According to LAK on r²SCAN geometries, an In atom (bonded to 6 O; 3.85 Å from the defect) at an O vacancy holding two H (charge +2; as one H on metal and a hydroxyl; the missing O was bonded to 2 Ga and 1 Zn; nearest metals Ga at 1.8 Å, Zn at 2.0 Å, Ga at 2.7 Å, Zn at 3.1 Å and Zn at 3.6 Å) in amorphous InGaZnO4 of low density (5.24 g/cm³) (remark: such values missed their lab check, which had only other elements; a learned potential made the glass) has a quadrupole coupling C_Q of ¹¹⁵In of 214 MHz.